DFT results

Si-site Sn at the (131) twin boundary in the C54 phase of TiSi2, substituting for Si 0.5 Å from the boundary plane, one solute atom per 0.73 nm², with a the shortest axis and c the longest by DFT-r2SCAN (remark: not checked against measurements) → solute binding energy relative to a substitutional site in bulk TiSi2, negative if bound -0.11 eV
C54 TiSi2(001)/TiN(111) (N-terminated) coincidence interface with S at a substitutional Ti site, one solute atom per 1.38 nm², matched at 7:19 surface cells, rotated by 4.2°, TiN strained by -3.1% and -3.6%, with a the shortest axis and c the longest by DFT-PBEsol (remark: not checked against measurements; an idealized interface, with no sites tried inside the TiN; may depend strongly on the coverage; the solute relaxes over 1 Å off that site) → segregation energy at the most stable site, relative to a substitutional site in bulk TiSi2 (negative = favorable segregation) -1.83 eV
Mn substituting for Ti at the coincidence interface of C54 TiSi2(001) with Si-terminated 3C-SiC(111), substituting for Ti 1.0 Å from the interface plane, one solute atom per 0.59 nm², matched at 3:7 surface cells, rotated by 10.7°, SiC strained by 1.6% and 1%, with a the shortest axis and c the longest by DFT-r2SCAN (remark: not checked against measurements; an idealized interface, with no sites tried inside the SiC) → solute binding energy relative to a substitutional site in bulk TiSi2, negative if bound -0.31 eV
W substituting for Ti at the coincidence interface of C54 TiSi2(001) with Ta-terminated WC-type TaN(0001), one solute atom per 1.38 nm², matched at 7:19 surface cells, rotated by 4.2°, TaN strained by -1.2% and -1.8%, with a the shortest axis and c the longest by DFT-r2SCAN (remark: not checked against measurements; an idealized interface, with no sites tried inside the TaN; the host has moments that may be an artifact) → segregation energy at the most stable site, relative to a substitutional site in bulk TiSi2 (negative = favorable segregation) -0.09 eV
Si→P substitution at the coincident-site-lattice interface of C54 TiSi2(001) and body-centered cubic Ta(110), substituting for Si 0.7 Å from the interface plane, one solute atom per 1.18 nm², matched at 6:15 surface cells, rotated by 10.7°, Ta strained by 1.6% and 0.2%, with a the shortest axis and c the longest by DFT-r2SCAN (remark: not checked against measurements; an idealized interface, with no sites tried inside the Ta) → solute binding energy relative to a substitutional site in bulk TiSi2, negative if bound -0.23 eV
Al substituting for Si at the coincidence interface of C54 TiSi2(001) with N-terminated wurtzite AlN(000-1), substituting for Si 0.8 Å from the interface plane, one solute atom per 0.79 nm², matched at 4:9 surface cells, rotated by 0.1°, AlN strained by 2.5% and 1.9%, with a the shortest axis and c the longest by DFT-r2SCAN (remark: not checked against measurements; an idealized interface, with no sites tried inside the AlN) → solute binding energy relative to a substitutional site in bulk TiSi2, negative if bound -0.58 eV